Crystal & Theory & Remark & Reaction barrier measured from the adsorbed reactant [eV] \\
\hline
BHOC(CF$_3$)(CHC(CF$_3$)(O))* → BOC(CF$_3$)(CHC(CF$_3$)(O))* + H* on Rh(100) & optB88-vdW//rev-vdW-DF2 & the same calculation in rev-vdW-DF2 missed its lab check & 0.28 \\